DFT results

[r²SCAN+rVV10] Rb2SnI6 (space group Fm-3m): density = 4.58 g/cm³, formation energy ΔE_cp relative to the most competing phases = 11 meV per atom, energy of cohesion = 2.54 eV per atom
[r²SCAN+rVV10] Ba2SnI6 (space group P-3m1, no. 164): calculated bandgap = 1.66 eV